At the PET-OMAD-S (machine-learned potential) level, orthorhombic In5HfLu2 (Cmmm, orthorhombic) shows a formation energy of -0.33 eV/atom.

According to HSE06 hybrid DFT, the hexagonal AgCa2 (10-10) surface (P-62m, hexagonal) (14.1 Å film) (remark: doubtful: it includes the strain energy of another functional's geometry) has a surface energy of 0.54 J/m2.

At the r2SCAN meta-GGA level, Si substituting for Ga (13-fold site) in VCo2Ga3 (P4/mmm) (1 in 12) shows a density of states within about 0.4 eV of the Fermi level of 0.525 states/eV per atom, a spin polarisation near the Fermi level of 6.94 %, a net spin moment of the cell of 4.032 μB and a largest spin moment on one atom of 0.691 μB.

At the r2SCAN-L level, the neutral cobalt self-interstitial (Co(i)) in orthorhombic CoHfSi (Pnma, orthorhombic) (24-atom cell) shows a density of states within about 0.4 eV of the Fermi level of 0.601 states/eV per atom.

At the RS-DDH level, Te substituting for Se (site 2 of 3) in SrPSe3 (P21/c) (1 in 24) shows a calculated widest gap near the Fermi level of 3.496 eV and a calculated gap between filled and empty levels of 3.496 eV.

According to BLYP, the orthorhombic Pd3Se (110) surface (Cmcm, orthorhombic) (4.5 Å film) has a density of states within about 0.2 eV of the Fermi level of 0.979 states/eV per atom.

According to HISS+SOC, the triclinic Pb7S2Se2Te3 (110) surface (P-1, triclinic) (8.5 Å film) has a calculated smallest direct gap of 1.062 eV.

At the GGA-PBEsol level, Nb substituting for Zr in Mg2ZrRh4Ge (P4/mmm) (1 in 4) shows a substitution energy of 1.23 eV.

At the SOGGA level, the orthorhombic InHg2CsSe4 (010) surface (I222, orthorhombic) (12.6 Å film) shows an electron affinity of 3.86 eV.

At the DSH level, a phosphorus atom occupying a nitrogen lattice site (P(N)) in pyrite-type GeN2 (1 in 16) shows a calculated widest gap near the Fermi level of 3.045 eV and a calculated gap between filled and empty levels of 3.045 eV.

According to PET-OMat-S+D3(BJ) (machine-learned potential), the tetragonal BiAlPt2Zr2 (110) surface (I-42d, tetragonal) (8.9 Å film) has a surface energy of 1.96 J/m2.

At the HSE06 hybrid DFT level, a zinc atom occupying a copper lattice site (Zn(Cu)) (site 2 of 3) in triclinic Cu3Ag3P2S8 (P1, triclinic) (1 in 6) shows a calculated gap between filled and empty levels of 0.927 eV, a net spin moment of the cell of 1 μB and a largest spin moment on one atom of 0.231 μB.

At the LAK level, orthorhombic Bi2YLa3Sb2 (Cmmm, orthorhombic) (remark: doubtful: it includes the strain energy of another functional's geometry) shows an energy of mixing from La3YSb4 and La3YBi4 in the Cmmm structure of 6.110 meV/atom.

According to r2SCAN meta-GGA, the tetragonal ZnMg2N2 (110) surface (I4/mmm, tetragonal) (8.8 Å film) has an ionization energy of 4.47 eV.

According to WC, cubic Ni5Mo (F-43m, cubic) has a density of states within about 0.4 eV of the Fermi level of 1.007 states/eV per atom.

At the r2SCAN meta-GGA level, a silicon atom occupying a gallium lattice site (Si(Ga)) (site 1 of 2) in trigonal AlGa2N3 (P31m, trigonal) (1 in 12) shows a substitution energy of 0.86 eV.